Calculated properties

## La2FeAlO6 (space group I4/m), +1.5% (001) biaxial strain
HSE06 results
remark: not the ground state
lowest zone-centre optic mode frequency (negative when imaginary): -100.7 cm⁻¹

## Ga3BP3Sb (space group Amm2)
r2SCAN results
V/N: 20.0 Å³ per atom

## Al6AsN5 (space group P31m)
r2SCAN results
highest phonon frequency at q = 0 for the cell used in the calculation: 725.3 cm⁻¹
enthalpy of mixing ΔH_mix from the P63mc end members AlN and AlAs: 178.9 meV atom⁻¹

## Cs2ThSnS4 (space group P2/m)
vdW-DF-cx results
conduction-band effective mass: 0.68 mₑ

## NbRu3Si4 (space group R3)
r2SCAN results
remark: without LO-TO splitting
highest optical phonon frequency at Γ: 435 cm⁻¹

## Ba2SCl2 (space group P-3m1)
LDA results
Voigt–Reuss–Hill shear modulus: 16.55 GPa
isotropic Young's modulus in the Voigt–Reuss–Hill (VRH) scheme: 43.84 GPa
elastic modulus C11: 64.19 GPa
elastic modulus C12: 36.15 GPa
elastic modulus C13: 33.30 GPa

## Ag2HgSnSTe3 (space group Cm), at a pressure of 4 GPa
r2SCAN results
remark: without LO-TO splitting
highest optical phonon frequency at Γ: 334 cm⁻¹

## delafossite PdCoO2 (space group R-3m), +1% uniaxial strain along [0001]
PBEsol+DMFT results
largest persistent d-electron local moment in the paramagnet: 0.060 Bohr magnetons
maximum instantaneous local moment of a d shell: 1.034 Bohr magnetons
m*/m_band: 1.238

## La2ZrScGe2 (space group Immm), at a pressure of 8 GPa
HSE06 results
calculated energy band gap: 0.00 eV

## YLiO2 (space group R-3m)
MACE-MPA-0 (machine-learned potential) results
remark: without LO-TO splitting
highest optical phonon frequency at Γ: 798 cm⁻¹

## NiGaO3 (space group P63/mmc)
HSEsol results
V/N: 9.7 Å³ per atom

## Mg6InSn (space group P4/mmm)
HSE03 results
electronic density of states near the Fermi level (within about 0.2 eV): 0.299 states/eV per atom

## LiZn2GaSe4 (space group I-42m)
vdW-DF2 results
V/N: 25.4 Å³ per atom

## Zr2CuPdAl2 (space group C2/m)
LDA results
net spin moment: 0.00 μB per atom

## ZrWFe2 (space group P4/mmm)
PBEsol results
bulk elastic modulus: 210 GPa

## Cu2Zn4GeSi (space group P-6m2)
PBEsol results
remark: without LO-TO splitting
highest optical phonon frequency at Γ: 279 cm⁻¹

## CsRb2Cl3 (space group P-3m1)
N12 results
conduction-band effective mass: 0.44 mₑ

## HfSn3S3Se5 (space group P3m1), +1% uniaxial strain along [11-20]
LDA results
calculated energy band gap: 0.35 eV

## K6B2AsP3 (space group P1)
SevenNet-l3i5 (machine-learned potential) results
V/N: 30.5 Å³ per atom

## Hf2TiNi (space group P4mm)
PBEsol results
remark: without LO-TO splitting
highest optical phonon frequency at Γ: 242 cm⁻¹

## Ba2GeTe4 (space group P2_1/m)
rSCAN results
calculated energy band gap: 0.85 eV

## LaScF6 (space group Fm-3m)
BEEF-vdW results
remark: doubtful
hole effective mass (harmonic mean over directions): 5.953 mₑ

## Lu3S2 (space group R-3m)
BEEF-vdW results
V/N: 22.5 Å³ per atom

## iron diboride (space group P6/mmm)
PBEsol results
electronic density of states near the Fermi level (within about 0.2 eV): 0.650 states/eV per atom
average vF: 3.346 10⁵ m/s
degree of spin polarisation around EF: -46.68 %
maximum spin magnetic moment on a single atom: 0.596 Bohr magnetons